Within r²SCAN on r²SCAN+rVV10 geometries, a surface O atom (bonded to Si, and to Hf of the adsorbate; 0.4 Å below the adsorbate-free surface's top heavy atom) beside the adsorbed product of the step Hf-O-H* + TiCl4 → Hf-O-TiCl3* + HCl (earlier: HfCl4 binds at O-H and loses Cl as HCl, then H2O replaces the grafted group's Cl with OH, releasing HCl (three times)) on α-cristobalite SiO2(101) with 4.9 Q³ silanols/nm² (θ = 0.61 nm⁻²) (remark: the product may have lower forms) is found to have an atoms-in-molecules (AIM) charge on O in the ground state of -1.43 e and a Bader charge on O in the core-hole state, including the charge of the hole of -0.82 e.